Calculated properties

Mg-Zr-Co compound MgZrCo in Cmcm, No. 63 by HSE → minimum optical phonon frequency ω_min at the Γ point (imaginary modes negative) 100.7 1/cm
ordered Rb0.5Li0.5Cl in P4/nmm, No. 129, +0.8% uniaxial strain along [001] by GGA-PBEsol → minimum optical phonon frequency ω_min at the Γ point (imaginary modes negative) 38.51 1/cm, ε_∞ (isotropic average) 2.613, long-wavelength refractive index n_∞ averaged over polarisation directions 1.616, n_e − n_o -0.021
Hg7S2Se2Te3 in R3m, No. 160 by GGA-PBEsol (remark: metallic, and in good metals electrons carry most of the heat; the lattice part leaves out scattering by electrons, so may be too high) → minimum optical phonon frequency ω_min at the Γ point (imaginary modes negative) 12.03 1/cm, directionally averaged lattice thermal conductivity κ_L at 300 K 0.561 W m⁻¹ K⁻¹, lattice thermal conductivity κ_⊥ (normal to c) at 300 K 0.541 W m⁻¹ K⁻¹, lattice thermal conductivity in the c direction at 300 K 0.601 W m⁻¹ K⁻¹, isotopically pure lattice thermal conductivity κ_pure at 300 K, averaged over x, y and z 0.561 W m⁻¹ K⁻¹
NaIrSe2 (sodium iridium selenide) in R-3m, No. 166 by PET-OMAD-S (machine-learned potential) → minimum optical phonon frequency ω_min at the Γ point (imaginary modes negative) 108.1 1/cm, directionally averaged lattice thermal conductivity κ_L at 300 K 3.602 W m⁻¹ K⁻¹, lattice thermal conductivity κ_⊥ (normal to c) at 300 K 4.975 W m⁻¹ K⁻¹, lattice thermal conductivity in the c direction at 300 K 0.857 W m⁻¹ K⁻¹, isotopically pure lattice thermal conductivity κ_pure at 300 K, averaged over x, y and z 3.638 W m⁻¹ K⁻¹
HfMo3N4 (hafnium molybdenum nitride) in Pm-3m, No. 221 by PET-OMat-S (machine-learned potential) → minimum optical phonon frequency ω_min at the Γ point (imaginary modes negative) -341.5 1/cm
MgIn2GeN4 in I-4, No. 82 by PET-MAD-S 1.6 (machine-learned potential) → minimum optical phonon frequency ω_min at the Γ point (imaginary modes negative) 143.2 1/cm
ZnHOF in Pmn2_1, No. 31 by r2SCAN+D3(BJ)-ATM → minimum optical phonon frequency ω_min at the Γ point (imaginary modes negative) 100.5 1/cm, ε_∞ (isotropic average) 2.826, long-wavelength refractive index n_∞ averaged over polarisation directions 1.681
L21 TaCo2Ga, -1.2% biaxial strain in the (001) plane by r²SCAN → minimum optical phonon frequency ω_min at the Γ point (imaginary modes negative) 182.6 1/cm
Sc-Rh-Pt compound ScRh2Pt in P4/mmm, No. 123 by HSE → minimum optical phonon frequency ω_min at the Γ point (imaginary modes negative) 151.5 1/cm
Sr2HgI4 (strontium mercury iodide) in R-3m, No. 166 by rVV10 → minimum optical phonon frequency ω_min at the Γ point (imaginary modes negative) 19.07 1/cm
FrAgCu2Se2 (francium silver copper selenide) in C2/m, No. 12, -2% biaxial strain in the (010) plane by r2SCAN+D3(BJ) → minimum optical phonon frequency ω_min at the Γ point (imaginary modes negative) 45.63 1/cm, ε_∞ (isotropic average) 5.126, long-wavelength refractive index n_∞ averaged over polarisation directions 2.264
RbSrCO3F in P-6m2, No. 187, -1% biaxial strain in the (10-10) plane by r²SCAN → minimum optical phonon frequency ω_min at the Γ point (imaginary modes negative) 90.44 1/cm, ε_∞ (isotropic average) 2.325, long-wavelength refractive index n_∞ averaged over polarisation directions 1.525
Sc4Bi2AsTe in Cmmm, No. 65 by GGA-PBEsol → minimum optical phonon frequency ω_min at the Γ point (imaginary modes negative) 61.98 1/cm
ordered GaP0.5As0.5 in P3m1, No. 156, +2.25% shear strain between [11-20] and [1-100] by HSE → minimum optical phonon frequency ω_min at the Γ point (imaginary modes negative) 43.08 1/cm
Rb2AsCl5 in I4mm, No. 107 by DFT-LDA → minimum optical phonon frequency ω_min at the Γ point (imaginary modes negative) 36.93 1/cm
Cu2CdGeSeTe3 in Cm, No. 8, +0.75% biaxial strain in the (001) plane by GGA-PBEsol → minimum optical phonon frequency ω_min at the Γ point (imaginary modes negative) 41.75 1/cm
Rh-Ni-Al compound RhNiAl2 in Cmmm, No. 65 by HSE (remark: doubtful: it relaxed to a cell whose proportions differ from the given one's by over 8%) → minimum optical phonon frequency ω_min at the Γ point (imaginary modes negative) 121.1 1/cm
Ta-Co compound TaCo5 in Cmmm, No. 65 by r²SCAN → minimum optical phonon frequency ω_min at the Γ point (imaginary modes negative) 133.3 1/cm
SnCSi in Imm2, No. 44 by GGA-PBEsol → minimum optical phonon frequency ω_min at the Γ point (imaginary modes negative) 84.54 1/cm
Mg-La-Zn-Al compound Mg3La3Zn2Al in P-62m, No. 189 by HSE → minimum optical phonon frequency ω_min at the Γ point (imaginary modes negative) 71.88 1/cm
zirconium diselenide (ZrSe2) in Pbca, No. 61 by r²SCAN → minimum optical phonon frequency ω_min at the Γ point (imaginary modes negative) 50.06 1/cm
SnGe4Si in Imm2, at 4.5 GPa by r²SCAN → minimum optical phonon frequency ω_min at the Γ point (imaginary modes negative) 60.13 1/cm
Cu3AlGa2O6 in C2/m by MACE-MPA-0 (machine-learned potential) → minimum optical phonon frequency ω_min at the Γ point (imaginary modes negative) 85.28 1/cm
ThOsH6 (thorium osmium hydride) in R-3m, No. 166, at 2 GPa by GGA-PBEsol → minimum optical phonon frequency ω_min at the Γ point (imaginary modes negative) 76.87 1/cm, ε_∞ (isotropic average) 9.872, long-wavelength refractive index n_∞ averaged over polarisation directions 3.142, n_e − n_o 0.018